Simulation summary

NbSi2TiY2 [#115] by PET-OMat-S (machine-learned potential) → incompressibility 89 GPa
Bi2BrClMg2S4 [#8] by PBEsol → harmonic average of the effective mass of holes over crystal directions 1.062 m₀, Hill-averaged shear modulus GH 25.37 GPa, modulus of elasticity (Hill average) 63.48 GPa, Poisson's ratio from the Hill-averaged bulk and shear moduli 0.251, isotropic aggregate VP 3.836 km s⁻¹
HfN2OTi [#107], -0.8% biaxial strain in the (110) plane by r2SCAN → perpendicular strain ε⊥ along the (110) normal 0.428 %
CsK2Br3 [Immm] by LDA (remark: doubtful: it includes the strain energy of another functional's geometry) → E_form -1.96 eV atom⁻¹